* Si2N2O in the amorphous state, reaction Si-O + H2 → Si-H + H-O of one molecule with one Si-O bond, final state, one site selected for a low TS, site geometry: d(Si–O) = 1.64 Å, ∠Si–O–Si = 115°, neighbors: 1 O + 3 N (attacked Si), 2 Si (leaving O): r2SCAN+rVV10 (remark: a learned potential made the glass; the attacked bond doesn't fully break) internuclear distance r between the attacked silicon and the leaving oxygen 1.84 Å, distance from the molecule-derived attacking H to the attacked Si site 1.51 Å, distance of the transferred hydrogen from the incoming molecule's attacking hydrogen 2.89 Å, r(leaving O···transferred H) 1.00 Å
* ZrN (zirconium nitride) (Fm-3m, No. 225), Ni impurity, chemical potentials bounded by the elemental phases or spontaneous vacancy formation, competing compounds not considered: r2SCAN meta-GGA (remark: this method missed its lab check) activation energy for Zr-vacancy-mediated diffusion at equilibrium under Zr-rich conditions, referenced to the most stable site 6.77 eV, equilibrium Ea for N-vacancy-assisted diffusion from the ground-state site, Zr-rich 3.04 eV, equilibrium Ea for Zr-vacancy-assisted diffusion from the ground-state site, N-rich 2.62 eV, activation energy for N-vacancy-mediated diffusion at equilibrium under N-rich conditions, referenced to the most stable site 7.75 eV
* SrMgPt (Pnma), r2SCAN structure, axes b < a < c: r2SCAN + spin-orbit coupling + Boltzmann transport with a constant mean free path (remark: the same calculation in r2SCAN missed its lab check; the mean Hall coefficient's sign depends on the scattering that is assumed) normal Hall coefficient at 295 K (low field along a, negative for n-type conduction) -3.29 ×10⁻¹⁰ m³/C, ordinary Hall coefficient for B ∥ b and ωcτ ≪ 1 at 295 K (RH < 0 for electrons) 3.42 ×10⁻¹⁰ m³/C, 295 K low-field ordinary Hall coefficient (B along c, electrons negative, holes positive) -0.625 ×10⁻¹⁰ m³/C, directionally averaged low-field Hall coefficient R0 at T = 295 K -0.164 ×10⁻¹⁰ m³/C
* amorphous In-Ga-Zn oxide (In:Ga:Zn = 2:2:1), O atom (bonded to 2 In and 2 Ga; 3.56 Å from the defect) at interstitial H (charge +1; as a hydroxyl; nearest metals Ga at 2.4 Å, Zn at 2.5 Å, Ga at 2.5 Å, Ga at 2.8 Å and In at 2.9 Å): r2SCAN meta-GGA (remark: not checked against measurements; a learned potential made the glass; includes a lasting rearrangement of the glass; without the cell's charged background, about 0.2 eV higher per unit of positive charge; with the core hole its sign may differ) initial-state O 1s core-level binding energy shift relative to the O average in the defect-free film 0.93 eV, O 1s BE shift (initial state only, same atom, defective minus pristine) -0.07 eV